Ag2HgCl2Br2 (space group C2) (+1.12% shear strain between [001] and [010]) was studied in DFT-PBEsol (remark: without LO-TO splitting), where its highest Γ-point phonon frequency equals 222 cm-1. Within DFT-PBEsol, MgHg2TeSSe (space group P2_1) (remark: without LO-TO splitting) is found to have a highest Γ-point phonon frequency of 329 cm-1. Within DFT-PBEsol, La2SSeH2 (space group P-3m1) (at the lattice parameters of Y2SSeH2) (remark: without LO-TO splitting) is found to have a highest Γ-point phonon frequency of 1372 cm-1. Within r2SCAN+D3(BJ), ScLuTe3 (space group Cmc2_1) (remark: without LO-TO splitting) is found to have a highest Γ-point phonon frequency of 237 cm-1. Mg2CdZn2O5 (space group R3m) was studied in DFT-r2SCAN (remark: without LO-TO splitting), where its highest Γ-point phonon frequency equals 649 cm-1. Pb4CGe3 (space group P-4m2) ((001)-plane biaxial strain: +1.5%) was studied in MACE-MPA-0 (machine-learned potential) (remark: without LO-TO splitting), where its highest Γ-point phonon frequency equals 335 cm-1. Within r2SCAN+rVV10, SnTi2S6 (space group C2/m) (remark: without LO-TO splitting) is found to have a highest Γ-point phonon frequency of 385 cm-1. Within LDA+SOC, NaLiTa2S4 (space group P-3m1) ((0001)-plane biaxial strain: -1.5%) (remark: without LO-TO splitting) is found to have a highest Γ-point phonon frequency of 443 cm-1. Within PET-OMat-S (machine-learned potential), BaMg2Cu2 (space group I4/mmm) (remark: without LO-TO splitting) is found to have a highest Γ-point phonon frequency of 229 cm-1. Within DFT-PBEsol, Fr2AuCl5 (space group P4/mmm) (at the lattice parameters of Fr2CuCl5) (remark: without LO-TO splitting) is found to have a highest Γ-point phonon frequency of 295 cm-1. Within DFT-r2SCAN, Cs5K3S2Se2 (space group Cm) (+1.2% uniaxial deformation along [100]) (remark: without LO-TO splitting) is found to have a highest Γ-point phonon frequency of 174 cm-1. Sc2RuCo3 (space group R-3m) was studied in DFT-HSE06 (remark: without LO-TO splitting), where its highest Γ-point phonon frequency equals 317 cm-1. Within DFT-PBEsol, Sr4BaS5 (space group I4/mmm) (remark: without LO-TO splitting) is found to have a highest Γ-point phonon frequency of 262 cm-1. Within HISS, Y2ZnIn (space group P4/mmm) (-1.2% uniaxial deformation along [001]) (remark: without LO-TO splitting) is found to have a highest Γ-point phonon frequency of 166 cm-1. ZrTiGe2O8 (space group Immm) was studied in DFT-r2SCAN (remark: without LO-TO splitting), where its highest Γ-point phonon frequency equals 832 cm-1. Within Hartree-Fock, Li3WO3F3 (space group R3) (remark: without LO-TO splitting) is found to have a highest Γ-point phonon frequency of 1057 cm-1.